Calculated properties

r2SCAN+rVV10 run on 1L-SnSe in the SnS-type phase, at +4% biaxial strain, relaxed from a polar start (remark: not checked against measurements) finished: shortest Sn-Se distance (Sn with 5 neighbors) = 2.69 Å, longest Sn-Se distance (Sn with 5 neighbors) = 3.58 Å